Calculated properties

- monoclinic Ni1 Rb2 Se3 (space group P21/m): DFT-r2SCAN atomic volume 29.9 Å3/atom
- orthorhombic In1 N1 Zn2 (space group Pmc21): DFT-r2SCAN atomic volume 15.4 Å3/atom
- tetragonal Be3P2 (triberyllium diphosphide) (space group P-421m): DFT-r2SCAN atomic volume 12.8 Å3/atom
- monoclinic S4 Ti1 W1 (space group P21/m): r2SCAN+rVV10 atomic volume 18.8 Å3/atom